When a Mo<sub>2</sub>W<sub>4</sub>Nb(010) slab (Fmm2) (8.9 Å film) is calculated with HSE (remark: doubtful: it includes the strain energy of another functional's geometry), the surface energy is 3.5 J/m². When a SnV<sub>2</sub>O<sub>6</sub>(11-20) slab (P-31m) (9.7 Å film) is calculated with SevenNet-l3i5 (machine-learned potential), the surface energy is 1.0 J/m². We ran DFT-LDA on the (010) surface of NiYb (Pnma) (7.8 Å film) (remark: doubtful: it includes the strain energy of another functional's geometry) and found that its surface energy is 1.4 J/m². We ran GGA-PBEsol on the (100) surface of Sr2CuOsO6 (I4/m) (10.7 Å film) (remark: doubtful) and found that its surface energy is 0.8 J/m². We ran GGA-PBEsol on an AlIn<sub>4</sub>P<sub>5</sub>(100) slab (I-4m2) (4.1 Å film) and found that its surface energy is 0.6 J/m². When the (11-20) surface of Nb3WC4 (R-3m) (7.8 Å film) is calculated with GGA-PBEsol, the surface energy is 3.2 J/m². When a NiLa<sub>5</sub>Te<sub>2</sub>(100) slab (Pbam) (8.1 Å film) is calculated with GGA-PBEsol, the surface energy is 0.8 J/m². When a MgS<sub>2</sub>(11-20) slab (R-3m) (9.8 Å film) is calculated with r²SCAN, the surface energy is 0.7 J/m². When a RuCeAsO(100) slab (P4/nmm) (12.2 Å film) is calculated with MACE-MPA-0 (machine-learned potential), the surface energy is 1.3 J/m². We ran PET-MAD-S 1.6+D3(BJ) (machine-learned potential) on a RbCs<sub>2</sub>AsF<sub>6</sub>(110) slab (Fm-3m) (6.6 Å film) and found that its surface energy is 0.3 J/m². When an AlCuW(0001) slab (P3<sub>1</sub>12) (10.6 Å film) is calculated with rMS-RPBEl (remark: doubtful: it includes the strain energy of another functional's geometry), the surface energy is 1.7 J/m². We ran GGA-PBEsol on the (001) surface of Co8Ga (I4/mmm) (5.2 Å film) and found that its surface energy is 2.8 J/m². We ran r2SCAN+D3(BJ)-ATM on the (010) surface of Sr2ZnGeN (P21/m) (7.5 Å film) and found that its surface energy is 1.1 J/m². We ran r²SCAN on a Ga<sub>4</sub>Co<sub>5</sub>Mg(110) slab (P4/mmm) (6.1 Å film) (remark: doubtful) and found that its surface energy is 1.5 J/m². When a CaSr<sub>4</sub>S<sub>5</sub>(100) slab (I4/mmm) (4.2 Å film) is calculated with PET-OMAD-S (machine-learned potential), the surface energy is 0.7 J/m². When a BiSnCu<sub>2</sub>Au<sub>2</sub>(100) slab (I4mm) (8.4 Å film) is calculated with BEEF-vdW (remark: doubtful: it includes the strain energy of another functional's geometry), the surface energy is 0.7 J/m².